Task: estimate the binary-encounter-Bethe (BEB) theory on G0W0 levels//ωB97X-D3(BJ) result for gaseous SnCl(OH)2 (name: chlorodihydroxotin) (remark: not checked against measurements).
Answer: electron energy at the peak of the ionization cross section 76 eV

Task: estimate the binary-encounter-Bethe (BEB) theory on Hartree-Fock orbitals with an ωB97M-V threshold result for gaseous SbMe2(OiPr) (name: isopropoxodimethylantimony) (remark: not checked against measurements).
Answer: electron energy at the peak of the ionization cross section 73 eV

Task: estimate the binary-encounter-Bethe (BEB) theory on G0W0 levels//ωB97X-D3(BJ) result for gaseous AsOF2 (name: difluorooxoarsenic) (remark: not checked against measurements).
Answer: electron energy at the peak of the ionization cross section 101 eV

Task: estimate the binary-encounter-Bethe (BEB) theory on G0W0 levels//ωB97X-D3(BJ) result for gaseous Al(SiMe3)Cl2 (name: dichloro(trimethylsilyl)aluminium) (remark: not checked against measurements).
Answer: electron energy at the peak of the ionization cross section 66 eV

Q: What does binary-encounter-Bethe (BEB) theory on G0W0 levels//ωB97X-D3(BJ) give for gaseous SiHFBrI (name: bromofluoroiodosilane) (remark: not checked against measurements)?
A: The electron energy at the peak of the ionization cross section is 65 eV.

Task: estimate the binary-encounter-Bethe (BEB) theory on G0W0 levels//ωB97X-D3(BJ) result for gaseous Sn(tBu) (name: (tert-butyl)tin) (remark: not checked against measurements).
Answer: electron energy at the peak of the ionization cross section 62 eV

Q: What does binary-encounter-Bethe (BEB) theory on G0W0 levels//ωB97X-D3(BJ) give for gaseous Sr(OH) (name: hydroxostrontium) (remark: not checked against measurements)?
A: The electron energy at the peak of the ionization cross section is 42 eV.

Q: What does binary-encounter-Bethe (BEB) theory on G0W0 levels//ωB97X-D3(BJ) give for gaseous InMe2Ph (name: dimethyl(phenyl)indium) (remark: not checked against measurements)?
A: The electron energy at the peak of the ionization cross section is 71 eV.

Q: What does binary-encounter-Bethe (BEB) theory on G0W0 levels//ωB97X-D3(BJ) give for gaseous SeCl(NHMe) (name: chloro(methylamido)selenium) (remark: not checked against measurements)?
A: The electron energy at the peak of the ionization cross section is 68 eV.

Task: estimate the binary-encounter-Bethe (BEB) theory on G0W0 levels//ωB97X-D3(BJ) result for gaseous InMeF(dmp) (name: (3-dimethylaminopropyl)fluoro(methyl)indium) (remark: not checked against measurements).
Answer: electron energy at the peak of the ionization cross section 79 eV

Task: estimate the binary-encounter-Bethe (BEB) theory on G0W0 levels//ωB97X-D3(BJ) result for gaseous PF4 (name: phosphorus tetrafluoride) (remark: not checked against measurements).
Answer: electron energy at the peak of the ionization cross section 115 eV

Task: estimate the binary-encounter-Bethe (BEB) theory on G0W0 levels//ωB97X-D3(BJ) result for gaseous SiF4 (name: silicon tetrafluoride) (remark: not checked against measurements).
Answer: electron energy at the peak of the ionization cross section 119 eV

Q: What does binary-encounter-Bethe (BEB) theory on G0W0 levels//ωB97X-D3(BJ) give for gaseous AlMe2Et (name: ethyldimethylaluminium) (remark: not checked against measurements)?
A: The electron energy at the peak of the ionization cross section is 67 eV.

Q: What does binary-encounter-Bethe (BEB) theory on G0W0 levels//ωB97X-D3(BJ) give for gaseous Sn(nBu)Cl2 (name: butyldichlorotin) (remark: not checked against measurements)?
A: The electron energy at the peak of the ionization cross section is 67 eV.

Task: estimate the binary-encounter-Bethe (BEB) theory on G0W0 levels//ωB97X-D3(BJ) result for gaseous BMe2(NSi2H6) (name: (disilylamino)dimethylborane) (remark: not checked against measurements).
Answer: electron energy at the peak of the ionization cross section 68 eV